| crystal | symmetry | case | method | vacuum work function [eV] |
|---|---|---|---|---|
| ScPtGe | Pnma | (001) surface, 7.4 Å film | HSE06 | 3.53 |